Simulation summary

Crystal, System, Functional, Remark, O 1s BE shift (initial state only) vs. mean O BE of the defect-free film [eV], "O 1s BE shift (initial state only, same atom, defective minus pristine) [eV]"
amorphous InGaZnO4 (cooled at 3 K/ps), "O atom (bonded to 1 In, 1 Ga and 1 Zn; 3.20 Å from the defect) at interstitial H (charge -1; as a hydroxyl; nearest metals Ga at 2.3 Å, Ga at 2.5 Å, In at 2.7 Å, In at 2.9 Å and Ga at 2.9 Å)", r2SCAN, "not checked against measurements; a learned potential made the glass; it may ionize in a larger cell; metals trap two of the electrons, and in HSE06 such forms are almost never as stable as charge +1; includes a lasting rearrangement of the glass; without the cell's charged background, about 0.2 eV higher per unit of positive charge; with the core hole its sign may differ", 0.17, -0.21